DFT results

crystal  case  functional  remark  quadrupole coupling C_Q of ⁶⁷Zn [MHz]
amorphous InGaZnO4 (cooled at 3 K/ps)  Zn atom (bonded to 4 O; 2.36 Å from the defect) at an O vacancy holding one H (charge +1; as H on metal; the missing O was bonded to 2 Ga and 1 Zn; nearest metals Ga at 1.8 Å, Ga at 2.0 Å, Zn at 2.7 Å, Zn at 2.9 Å and Zn at 3.2 Å)  LAK on r2SCAN geometries  such values missed their lab check; a learned potential made the glass  34.8